amorphous InGaZnO4, In atom (neighbours O at 2.05, 2.07, 2.10, 2.28 and 2.48 Å; nearest metal Zn at 3.26 Å; 3.89 Å from the defect) at an O vacancy (charge +1; the missing O was bonded to 1 Ga and 3 Zn; nearest metals Zn at 1.8 Å, Zn at 1.9 Å, Zn at 2.6 Å, Ga at 3.0 Å and In at 3.4 Å); HSE06 on r2SCAN geometries (remark: a learned potential made the glass; this form is never the stable one in HSE06); integrated s spin density within the atom's PAW sphere: 0.002 electrons; p-projected spin density integrated over the atomic PAW sphere: -0.001 electrons; spin-up minus spin-down d occupation in the atom's PAW sphere: 0.000 electrons